First-principles data

- aqueous silicon oxynitride etch step in which water breaks the Si-N bond of the model cluster Si(OSiH3)(NH2)2-NHSiH3 with the help of H3PO4, 3 further explicit waters, etchant at 1 mol/L, associative path: r2SCAN-D4/SMD//B3LYP-D4 (remark: this method missed its lab check) Gibbs energy of the seventh intermediate relative to the separated reactants (adduct, 25 °C) -19.6 kJ/mol, Gibbs energy of the eighth transition state relative to the separated reactants (Si-N breaks, 25 °C) 0.4 kJ/mol, Gibbs energy of the product complex relative to the separated reactants (25 °C) -82.9 kJ/mol
- the aqueous cleavage of the Si-N bond of Si(NH2)F2-NHSiH3 (a cluster model of silicon nitride) by water (helped by H3PO4), 3 further explicit waters, etchant at 1 mol/L, associative path: ωB97M-V/SMD//B3LYP-D4 (remark: this method missed its lab check) Gibbs energy of the seventh intermediate relative to the separated reactants (adduct, 25 °C) -56.7 kJ/mol, Gibbs energy of the eighth transition state relative to the separated reactants (Si-N breaks, 25 °C) -10.9 kJ/mol, Gibbs energy of the product complex relative to the separated reactants (25 °C) -63.9 kJ/mol
- silicon nitride wet-etch step in which water, aided by H2SO4, cleaves the Si-N bond of the model cluster Si(NH2)2F-NHSiH3 in aqueous solution, 3 further explicit waters, etchant at 1 mol/L, its parts already together, associative path: r2SCAN-D4/SMD//B3LYP-D4 (remark: this method missed its lab check) Gibbs energy of the seventh intermediate relative to the separated reactants (adduct, 25 °C) -96.7 kJ/mol, Gibbs energy of the eighth intermediate relative to the separated reactants (adduct, 25 °C) -104.8 kJ/mol, Gibbs energy of the ninth transition state relative to the separated reactants (Si-N breaks, 25 °C) -89.5 kJ/mol, Gibbs energy of the product complex relative to the separated reactants (25 °C) -130.6 kJ/mol
- aqueous-phase, H2PO4⁻-mediated Si–N hydrolysis of the SiN_x cluster model SiF3-NHSiH3, 3 further explicit waters, etchant at 1 mol/L, associative path: r2SCAN-D4/SMD//B3LYP-D4 (remark: this method missed its lab check) Gibbs energy of the seventh intermediate relative to the separated reactants (adduct, 25 °C) -36.2 kJ/mol, Gibbs energy of the eighth transition state relative to the separated reactants (Si-N breaks, 25 °C) -12.0 kJ/mol, Gibbs energy of the product complex relative to the separated reactants (25 °C) -49.6 kJ/mol
- H3PO4 attack on a Si(NH2)3-NHSi(CH3)3 cluster representing SiCN with Si–N bond rupture in aqueous medium, 3 further explicit waters, etchant at 1 mol/L, associative path: ωB97M-V/C-PCM//B3LYP-D4 (remark: this method missed its lab check) Gibbs energy of the seventh intermediate relative to the separated reactants (adduct, 25 °C) -63.1 kJ/mol, Gibbs energy of the eighth transition state relative to the separated reactants (H transfer, 25 °C) -53.6 kJ/mol, Gibbs energy of the eighth intermediate relative to the separated reactants (adduct, 25 °C) -52.5 kJ/mol, Gibbs energy of the ninth transition state relative to the separated reactants (Si-N breaks, 25 °C) -45.0 kJ/mol, Gibbs energy of the product complex relative to the separated reactants (25 °C) -87.2 kJ/mol